Computed values

## Ta$_2$NbZrSi$_4$ (Pmmm), 3 GPa
WC results
N(E) within ~0.2 eV of E$_F$: 0.455 states/eV per atom